{"compound": "Sc replacing Hf near the interface of an amorphous HfO2 layer on amorphous SiO2", "system": "0.0 Å deep in the a-HfO2 layer measured from interface 2, bonded to 7 O", "method": "HSE", "remark": "one site in one model; the glass itself may hold the carrier; involves a charge at which the stack's own anions bond to each other; this method missed its lab check; includes rebonding", "ΔQ (+1/-1) [amu^½ Å]": 10.3}
{"compound": "interstitial H near the interface of HfO2 on GaAs(110)", "system": "5.4 Å into the amorphous HfO2 from interface 1, the upper (110) face of GaAs against HfO2, bonded to 1 O at charge +1, bonded to 2 Hf at charge -1", "method": "HSE", "remark": "one site in one model; this method missed its lab check; includes rebonding", "ΔQ (+1/-1) [amu^½ Å]": 21.2}
{"compound": "monoclinic HfO2", "space_group": "P21/c", "system": "W substituting for Hf neighboring a vacant Hf site, total magnetic moment 1 μB for q = +1 and 0 μB for q = 0, metastable configuration at q = 0", "method": "DD-r2SCAN", "remark": "one charge is never the lowest (negative U)", "ΔQ (+1/0) [amu^½ Å]": 4.37, "ΔR_max between charge states +1 and 0 [Å]": 0.36}
{"compound": "cubic diamond (C)", "system": "substitutional N atom, net spin moment: 1 μB for charge 0, 0 μB for charge -1", "method": "DD-r2SCAN", "ΔQ (0/-1) [amu^½ Å]": 0.58, "ΔR_max between charge states 0 and -1 [Å]": 0.13}
{"compound": "alpha-Al2O3", "space_group": "R-3c", "system": "interstitial Ta, net spin 1 μB at charge +2 and 2 μB at charge +1", "method": "HISS", "remark": "one charge is never the lowest (negative U)", "ΔQ (+2/+1) [amu^½ Å]": 1.86, "ΔR_max between charge states +2 and +1 [Å]": 0.14}
{"compound": "N replacing O near the interface of an amorphous HfO2 layer on amorphous In3GaZn2O8", "system": "z = 0.5 Å into a-In3GaZn2O8 (z = 0 at interface 1), bonding neighbors: 1 Ga, 1 Hf, 1 Zn", "method": "HSE", "remark": "one site in one model; a metastable level; the glass itself may hold the carrier; includes a wider rearrangement of the stack; not converged with the cell's size; its depth differs with its charge; this method missed its lab check; includes rebonding", "ΔQ (+4/+3) [amu^½ Å]": 18.4}
{"compound": "monoclinic Ga2O3", "system": "Ca substituting for Ga, Ga site with 6 O ligands, mean bond length 2.00 Å, net spin moment 2 μB when the charge is +1 and 1 μB when it is 0, metastable geometry at charge 0", "method": "DD-r2SCAN", "ΔQ (+1/0) [amu^½ Å]": 2.85, "ΔR_max between charge states +1 and 0 [Å]": 0.23}
{"compound": "wurtzite AlN", "system": "S substituting for N, net spin moment: 0 μB for charge +1, 1 μB for charge 0", "method": "DD-r2SCAN", "ΔQ (+1/0) [amu^½ Å]": 1.88, "ΔR_max between charge states +1 and 0 [Å]": 0.21}
{"compound": "interstitial H near the Si(001)/Si2N2O interface", "system": "8.4 Å into Si from interface 1, 2 Si bonds at q = +1, 1 Si bonds at q = -1", "method": "HSE", "remark": "one site in one model; this method missed its lab check; includes rebonding", "ΔQ (+1/-1) [amu^½ Å]": 4.7}
{"compound": "c-Si", "system": "substitutional As atom neighboring a Ni interstitial defect, net spin moment: 0 μB for charge +1, 1 μB for charge 0", "method": "r²SCAN", "remark": "the pair isn't bound at some charges; depends on the cell's size", "ΔQ (+1/0) [amu^½ Å]": 0.56, "ΔR_max between charge states +1 and 0 [Å]": 0.06}
{"compound": "quartz (SiO2)", "space_group": "P3221", "system": "C substituting for O neighboring P substituting for Si, net spin moment: 1 μB for charge 0, 0 μB for charge -1", "method": "r²SCAN", "ΔQ (0/-1) [amu^½ Å]": 1.83, "ΔR_max between charge states 0 and -1 [Å]": 0.17}
{"compound": "zinc-blende AlAs", "system": "Al-on-As antisite, net spin moment: 2 μB for charge +2, 3 μB for charge +1", "method": "DD-r2SCAN", "remark": "one charge is never the lowest (negative U)", "ΔQ (+2/+1) [amu^½ Å]": 3.39, "ΔR_max between charge states +2 and +1 [Å]": 0.52}